DFT results

At the r2SCAN level, NdMg2 (#227) shows an unscreened Drude plasma frequency ħω_p of 3.45 eV, an energy of the lowest plasmon mode of 11.04 eV, a localised surface plasmon Q factor (−ε_1/ε_2) for 633 nm light of 0.45, a solar-weighted absorptance of an optically thick sample of 36 %, a visible light transmittance of a 10 nm film of 31 % and an interband ε_2 averaged over 800–2500 nm of 46.